ZrC7 in P-43m by r2SCAN -> net magnetic moment 0.00 μB/atom